Computed values

amorphous Ga-Zn oxide (Ga:Zn = 5:1), O atom (bonded to 2 Ga and 1 Zn; to 3 Ga and 1 Zn without the defect; 2.62 Å from the defect) at interstitial H (charge -1; as H on metal; nearest metals Ga at 1.6 Å, Ga at 2.5 Å, Ga at 2.8 Å, Ga at 3.0 Å and Ga at 3.3 Å) by LAK on r2SCAN geometries (remark: such values missed their lab check; a learned potential made the glass; usually not the lowest form at this charge) → quadrupole coupling C_Q of ¹⁷O 4.68 MHz
amorphous In-Ga-Zn-O (In:Ga:Zn = 2:1:1), O atom (bonded to 1 In, 1 Ga and 1 Zn; 2.25 Å from the defect) at interstitial H (charge -1; as a hydroxyl; nearest metals Ga at 2.4 Å, In at 2.5 Å, In at 2.6 Å, Zn at 2.7 Å and In at 3.0 Å) by LAK on r2SCAN geometries (remark: such values missed their lab check; a learned potential made the glass; it may ionize in a larger cell; metals trap two of the electrons, and in HSE06 such forms are almost never as stable as charge +1) → quadrupole coupling C_Q of ¹⁷O 4.12 MHz
GaN:Ge (P63mc, [Ge] = 2.7×10²¹ cm⁻³, 6.25% of Ga sites), neutral dopants in a periodic supercell, undoped r2SCAN lattice parameters, without SOC by HSE06 on r2SCAN geometries (remark: not checked against measurements) → Fermi level above the conduction band edge (undoped host with as many electrons in jellium) 1.992 eV
TiN(111) with a full monolayer of O at the next-layer N lattice sites and 1/3 ML H bonded to O, reaction O-H* + HfCp2Me2 → O-Hf(C5H5)Me2* + CpH (HfCp2Me2 = bis(cyclopentadienyl)dimethylhafnium), simulation cell cross-section 0.93 nm² by r2SCAN+rVV10 → length of the new Hf-O bond in the product 2.22 Å
thermal ALD of NiAl on Al/Ni-terminated NiAl(110) from NiCl2, then AlI3, then H2, doses: 10 Pa for 2 s then 100 Pa for 10 s then 100 Pa for 10 s, with 5 s purges by a mean-field microkinetic model on optB88-vdW//rev-vdW-DF2 (worse than guessing on published processes) (remark: this model missed its lab check; growth from the precursor alone may be false; self-limited growth, off the film's composition; the amount may depend on the film's assumed reach) → net Al growth per cycle (400 °C) 4.1 atoms/nm², net Ni growth per cycle (400 °C) 7.2 atoms/nm²
titanium carbide (Fm-3m), Ti lattice sites left vacant at random, concentration 24% on the titanium sublattice, 12.0 per 100 sites overall by DFT (PBEsol) (remark: many defects may have changed form on relaxing; some light atoms bonded to each other; not fully relaxed) → root-mean-square displacement of the atoms from their lattice sites 0.65 Å, largest principal strain against the perfect crystal at equal volume (in any cell, uncertain by up to 2 points) 1.7 %
gas-phase reaction WCl5 + cyclo[NHSiH2NHSiH2] → W(NHSiH2NHSiH2Cl)Cl4, second reactant: a molecular model of a silazane ring of two Si; surface modeled: silicon nitride by transition-state theory with Eckart tunneling on ωB97M-V//ωB97X-D3(BJ) (remark: not checked against measurements; a structure keeps a stray imaginary mode; overstated, as the saddle lies below the reactants; strong spin-orbit coupling is left out) → log10 of the reaction probability per collision (100 °C, high-pressure limit) 0.0, log10 of the reaction probability per collision (200 °C, high-pressure limit) -0.1, log10 of the reaction probability per collision (300 °C, high-pressure limit) -0.7, log10 of the reaction probability per collision (400 °C, high-pressure limit) -1.4
TiCl4 adsorbed on bare 4H-SiC(11-20), coverage 0.93 per nm², intact by ωB97M-V//r2SCAN+rVV10 (remark: the same calculation in r2SCAN+rVV10 missed its lab check) → adsorption energy (negative if bound) -3.16 eV
zinc blende Ge0.5Si0.5, B_i defect, modeled as ordered, charge state q = +1 by DFT (PBEsol) (remark: from a small supercell, whose images affect the defect strongly) → distance from B to Si (the nearest Si) 2.06 Å, stretching force constant between B and Si (the nearest Si) 6.7 eV/Å², distance from B to Ge (the nearest Ge) 2.16 Å, stretching force constant between B and Ge (the nearest Ge) 5.6 eV/Å², distance from B to Ge (the 2nd to 4th nearest Ge) 2.30 Å, stretching force constant between B and Ge (the 2nd to 4th nearest Ge) 2.5 eV/Å²
IrH(PF3)3* dissociation to Ir(PF3)3* + H* on Si-terminated IrSi(011) (cell axes ordered b < a < c) by harmonic transition-state theory on optB88-vdW//rev-vdW-DF2 (remark: the same calculation in rev-vdW-DF2 missed its lab check on barriers) → log10 of the forward rate constant in s⁻¹ (200 °C) 12.9, log10 of the forward rate constant in s⁻¹ (300 °C) 12.9, log10 of the forward rate constant in s⁻¹ (400 °C) 13.0, log10 of the backward rate constant in s⁻¹ (300 °C, per site at unit coverages) 10.3
polar orthorhombic (Pca21) ZrO2 with Sc on 6.25% of the cation sites and compensating vacancies on 1.56% of the O sites, (001) epitaxial film, -3% biaxial strain, alloy modeled by one Zr30Sc2O63 SQS by HSE06 on r2SCAN+rVV10 geometries (remark: not checked against measurements) → calculated band gap (counting any defect levels) 4.88 eV
gaseous GaCl2(OPh) by PBE0-D3(BJ) → dipole moment 1.01 D, HOMO energy -6.90 eV, calculated HOMO-LUMO gap 5.06 eV, zero-point energy 256.1 kJ/mol, standard entropy at 298 K 437 J/(mol K), harmonic wavenumber of the strongest infrared band 1282 cm-1
Ca3Zr2O7 in the Ruddlesden-Popper structure, Cmc2_1 (No. 36), relaxed to zero stress, a ≤ b along the ideal RP parent axes by DFT-LDA (remark: not checked against measurements) → mean polar displacement of Zr along a 0.045 Å, mean polar displacement of Zr along b 0.045 Å, mean polar displacement of Zr along c 0.000 Å, ionic polarization from formal charges 16.3 μC/cm²
amorphous ternary oxide containing indium and zinc in a mole ratio of 1 to 1, O atom (bonded to 1 In and 3 Zn at 1.91 to 2.23 Å), quenched sample no. 4, free of defects by LAK on r2SCAN geometries (remark: such values missed their lab check; a learned potential made the glass) → quadrupole coupling C_Q of ¹⁷O 2.83 MHz
the gas-phase reaction BH2Br → BBr + H2 by transition-state theory on ωB97M(2)//PBE0-D3(BJ) with Lindemann falloff (remark: the same calculation in ωB97M-V missed its lab check on main-group rates) → log10 of the rate constant in s⁻¹ (300 °C, in 100 Pa of N2) -23.7
Ru (P63/mmc), Br trapped at a vacancy, Br next to 12 Ru by r2SCAN meta-GGA (remark: rough, from a coarse k-mesh) → relaxation volume 5.6 Å³